Computed values

Crystal & Symmetry & System & Method & Remark & Result \\
\hline
orthorhombic TlVO(SO$_4$)$_2$ & P2$_1$2$_1$2$_1$ & Tl self-interstitial (Tl$_{\mathrm{i}}$) & r²SCAN with HSE06 band edges & further charges may be stable & number of unpaired electrons in the +1 charge state 0.00; number of unpaired electrons in the 0 charge state 1 \\
wurtzite InP & - & In vacancy (V$_{\mathrm{In}}$) & r²SCAN+rVV10 with HSE06 band edges & - & number of unpaired electrons in the +1 charge state 0.00; number of unpaired electrons in the 0 charge state 1; number of unpaired electrons in the -1 charge state 0.00; number of unpaired electrons in the -3 charge state 0.00 \\
diamond cubic Si & Fd-3m & Ba on Si's site & r²SCAN with HSE06 band edges & - & number of unpaired electrons in the +1 charge state 1; number of unpaired electrons in the 0 charge state 0.00; number of unpaired electrons in the -1 charge state 1 \\
monoclinic Rb$_2$SrThS$_4$ & P2/m & La substitutional on Sr (La$_{\mathrm{Sr}}$) & r²SCAN+rVV10 with HSE06 band edges & further charges may be stable & number of unpaired electrons in the +1 charge state 0.00; number of unpaired electrons in the 0 charge state 1 \\
chalcopyrite MgGeP$_2$ & - & Ge antisite on the P site (Ge$_{\mathrm{P}}$) & r²SCAN with HSE06 band edges & - & number of unpaired electrons in the +1 charge state 0.00; number of unpaired electrons in the 0 charge state 1; number of unpaired electrons in the -1 charge state 0.00 \\
Zn2TaN3 & Cmc21 & Ta on Zn's site & r²SCAN with HSE06 band edges & - & number of unpaired electrons in the +3 charge state 0.00; number of unpaired electrons in the +2 charge state 1; number of unpaired electrons in the +1 charge state 0.00; number of unpaired electrons in the 0 charge state 1; number of unpaired electrons in the -1 charge state 0.00 \\
cubic Al$_8$SbAs$_7$ & F$\bar{4}$3m & As vacancy (V$_{\mathrm{As}}$), site 24g at 0.5 0.25 0.25 & r²SCAN with HSE06 band edges & - & number of unpaired electrons in the +1 charge state 0.00; number of unpaired electrons in the 0 charge state 1; number of unpaired electrons in the -1 charge state 0.00 \\
GaAl3P4 & P-43m & P vacancy & r²SCAN with HSE06 band edges & further charges may be stable & number of unpaired electrons in the +3 charge state 0.00; number of unpaired electrons in the +1 charge state 0.00; number of unpaired electrons in the 0 charge state 1; number of unpaired electrons in the -1 charge state 0.00 \\
rhombohedral Sr$_3$ZnPdO$_6$ & R$\bar{3}$c & O vacancy (V$_{\mathrm{O}}$) & r²SCAN with HSE06 band edges & - & number of unpaired electrons in the +2 charge state 0.00; number of unpaired electrons in the +1 charge state 1; number of unpaired electrons in the 0 charge state 0.00; number of unpaired electrons in the -1 charge state 1 \\
rhombohedral Ca$_2$LaNbO$_6$ & R3 & Zr substitutional on La (Zr$_{\mathrm{La}}$) & r²SCAN with HSE06 band edges & further charges may be stable & number of unpaired electrons in the +1 charge state 0.00; number of unpaired electrons in the 0 charge state 1 \\
triclinic SbPS$_4$ & P$\bar{1}$ & Sb antisite on the S site (Sb$_{\mathrm{S}}$), site 2i at 0.2 0.87 0.75 & r²SCAN+rVV10 with HSE06 band edges & - & number of unpaired electrons in the +1 charge state 0.00; number of unpaired electrons in the 0 charge state 1; number of unpaired electrons in the -1 charge state 0.00 \\
high-temperature BaSiO$_3$ & - & O vacancy (V$_{\mathrm{O}}$), site 4a at 0.24 0.08 0.9 & r²SCAN with HSE06 band edges & further charges may be stable & number of unpaired electrons in the +2 charge state 0.00; number of unpaired electrons in the 0 charge state 0.00; number of unpaired electrons in the -1 charge state 1 \\